First-principles data

a-InZnO (In:Zn = 5:1), Zn atom (neighbours O at 1.96, 1.96, 1.96 and 2.03 Å; nearest metal In at 3.07 Å; 2.4 Å from the defect) at interstitial H (charge +1; as a hydroxyl; nearest metals Zn at 2.4 Å, In at 2.6 Å, In at 2.7 Å, In at 2.8 Å and Zn at 2.8 Å)
functional: r²SCAN ΔSCF
remark: not checked against measurements; a learned potential made the glass; without the cell's charged background, about 0.2 eV higher per unit of positive charge
core-level Zn 2p binding-energy shift (relative to its element's mean in the defect-free film): 0.26 eV